First-principles data

According to r²SCAN, a Ga vacancy near the interface of SiO2 on the polar faces of Al0.25Ga0.75N (0.8 Å into the Al0.25Ga0.75N from interface 1, the metal face, (0001), of Al0.25Ga0.75N against SiO2, at a site bonded to 3 N + 1 O, Fermi level at the VBM of Al0.25Ga0.75N, against α-Ga) (remark: one site in one model; the defect moves or rebonds away from this site; includes a wider rearrangement of the stack; not converged with the cell's size; not checked against measurements) has a formation energy (charge +3) of 2.36 eV. At the rev-vdW-DF2 level, Al(CH3)2 on Al-terminated Al3Ti(110) with 3.6 preadsorbed N(CH3)2 per nm² (cell cross-section 1.4 nm^2) (remark: this method missed its lab check on clean surfaces; the layer rearranges into a higher form than its reference, and a lower one may exist; an adsorbed state may be short-lived) shows a formation energy (against Al(s), CH4(g) and H2(g)) of 0.91 eV and a change in adsorption energy from the clean surface (positive if weaker) of 0.45 eV. According to RPBE//rev-vdW-DF2, CH3NC(CH3)NCH on Co/Si-terminated CoSi2(110) (remark: the same calculation in rev-vdW-DF2 missed its lab check) has a formation energy (against CH4(g), NH3(g) and H2(g)) of 5.57 eV. At the RPBE//rev-vdW-DF2 level, cyclic CH2CH2CHCHCH adsorbed on the Ir(100) surface (remark: the same calculation in rev-vdW-DF2 missed its lab check) shows a formation energy (against CH4(g) and H2(g)) of 5.09 eV. At the r2SCAN+rVV10//rev-vdW-DF2 level, SiH2CH3 adsorbed on Ru/Si-terminated CsCl-type RuSi(110) precovered with 8.2 CH3 per nm² (0.97 nm² cell) (remark: the same calculation in rev-vdW-DF2 missed its lab check on clean surfaces; the surface itself rearranges; the layer rearranges into a higher form than its reference, and a lower one may exist) shows a formation energy (against CH4(g), SiH4(g) and H2(g)) of -0.53 eV and a change in adsorption energy from the clean surface (positive if weaker) of 0.72 eV. At the HISS level, Cl interstitial in amorphous In2O3 (for EF at the CB minimum and ½Cl2 as the reservoir, at the position where Cl settles at charge -1 as chloride, with bond distances to In of 2.62, 2.68 and 2.88 Å) (remark: a learned potential made the glass; not checked against measurements; one site in one model; a lower form exists; includes a lasting rearrangement of the glass) shows a formation energy (charge -1) of -0.52 eV. At the r²SCAN level, H_i in the interfacial region of Al2O3 on Si(001) (0.1 Å into the Si from interface 1, the upper (001) face of Si against Al2O3, bonded to 1 O at charge +1, bonded to 1 Si at charge -1, Fermi level at the VBM of Si, against H2 molecules) (remark: one site in one model; not checked against measurements) shows a formation energy (charge +1) of 0.43 eV, a formation energy (charge 0) of 0.74 eV and a formation energy (charge -1) of 1.17 eV. According to optB88-vdW//rev-vdW-DF2, H(ads) on Mo(321) carrying 1.2 preadsorbed ethylbenzene molecules per square nanometre (1.67 nm² cell, PhEt: ethylbenzene) (remark: the same calculation in rev-vdW-DF2 missed its lab check on clean surfaces) has a formation energy (against H2(g)) of -0.77 eV. According to r²SCAN, oxygen interstitial defect in a-In-Zn-O, In/Zn = 2/1 (site hosting a peroxide (O₂²⁻) unit at defect charge 0, one O lying 2.11 and 2.23 Å from two In, the other 1.97 Å from Zn and 2.20 Å from In, electron chemical potential at the CBM, ½O2 reference state) (remark: a learned potential made the glass; not checked against measurements, and a related check on crystals missed; a single hole may be bound too weakly; one site in one model; includes a lasting rearrangement of the glass) has a formation energy (charge -1) of -0.08 eV. According to HSE, the O interstitial near the amorphous Al2O3/bixbyite In2O3(001) interface (0.0 Å into the amorphous Al2O3 from interface 2, bonded to 1 Al + 1 In + 1 O at charge +2, bonded to 4 In at charge -2, Fermi level at the VBM of bixbyite In2O3, against O2 molecules) (remark: one site in one model; not checked against measurements) has a formation energy (charge +1) of 0.23 eV and a formation energy (charge 0) of 1.30 eV. At the optB88-vdW//rev-vdW-DF2 level, Co(tmeda) adsorbed on Al/Co-terminated CoAl(110) precovered with 5.5 AlCl per nm² (0.91 nm² cell, tmeda: tetramethylethylenediamine) (remark: the same calculation in rev-vdW-DF2 missed its lab check on clean surfaces; an adsorbed state may be short-lived) shows a formation energy (against Co(s), CH4(g), NH3(g) and H2(g)) of 4.83 eV. According to HISS, a P vacancy near the interface of HfO2 on In-terminated InP(001) (4.9 Å into the InP from interface 2, the lower cation-terminated (001) face of InP against HfO2, at a site bonded to 4 In, Fermi level at the VBM of InP, against black P) (remark: one site in one model; not checked against measurements) has a formation energy (charge +1) of 2.04 eV, a formation energy (charge 0) of 3.37 eV, a formation energy (charge -1) of 4.35 eV and a formation energy (charge -2) of 6.32 eV. At the optB88-vdW//rev-vdW-DF2 level, CHOH(ads) on CH3-precovered Ru(0001) with a CH3 areal density of 5.9 × 10^14 cm⁻² (cell cross-section 1.02 nm^2) (remark: the same calculation in rev-vdW-DF2 missed its lab check on clean surfaces; an adsorbed state may be short-lived) shows a formation energy (against CH4(g), H2O(g) and H2(g)) of 1.44 eV and a change in adsorption energy from the clean surface (positive if weaker) of 0.28 eV. At the HISS level, interstitial H near the interface of Si3N4 with Al0.25Ga0.75N of either polarity (2.0 Å into the Al0.25Ga0.75N from interface 2, the N face, (000-1), of Al0.25Ga0.75N against Si3N4, bonded to 1 N at charge +1, bonded to 3 Al at charge -1, Fermi level at the VBM of Al0.25Ga0.75N, against H2 molecules) (remark: one site in one model; not checked against measurements) shows a formation energy (charge +1) of -2.27 eV, a formation energy (charge 0) of 2.83 eV and a formation energy (charge -1) of 4.97 eV. At the r²SCAN level, In interstitial near the amorphous Al2O3/amorphous InGa3Zn2O8 interface (1.7 Å into the amorphous InGa3Zn2O8 from interface 1, bonded to 5 O at charge +3, bonded to 3 O + 1 Zn at charge +1, Fermi level at the VBM of amorphous InGa3Zn2O8, against tetragonal In) (remark: one site in one model; includes a wider rearrangement of the stack; not converged with the cell's size; not checked against measurements) shows a formation energy (charge +3) of -5.01 eV and a formation energy (charge +1) of -0.98 eV. At the HSE level, In_Hf near the a-HfO2/a-InGaZn4O7 interface (d = 2.0 Å from interface 2 (a-HfO2 side), 8-coordinated by O, EF = EV of a-InGaZn4O7, reservoirs tetragonal In and hcp Hf) (remark: one site in one model; not converged with the cell's size; a hybrid's energy for a metal is a doubtful reference; not checked against measurements) shows a formation energy (charge -1) of 8.93 eV.